| Crystal | Symmetry | System | Functional | Remark | log₁₀ cv for 50% P trapping at 100 °C (cv in vacancies per host atom) | log₁₀ cv for 50% P trapping at 400 °C (cv in vacancies per host atom) | log₁₀ cv for 50% P trapping at 800 °C (cv in vacancies per host atom) |
|---|---|---|---|---|---|---|---|
| orthorhombic rhodium silicide (RhSi) | Pnma | phosphorus trapped by the rhodium vacancy | r²SCAN+rVV10 on rescaled r²SCAN geometries | not checked against measurements; the lowest interstitial has a host atom off its site, which may take a high barrier to reach; in the undisturbed crystal it would dissolve less, bind to vacancies more strongly and perhaps move faster | -33.2 | -18.5 | -11.6 |
| orthorhombic titanium disilicide (TiSi2) | Fddd | phosphorus trapped by the silicon vacancy | r²SCAN+rVV10 on rescaled r²SCAN geometries | not checked against measurements; the lowest interstitial has a host atom off its site, which may take a high barrier to reach; in the undisturbed crystal it would dissolve less, bind to vacancies more strongly and perhaps move faster | -68.6 | -37.8 | -23.5 |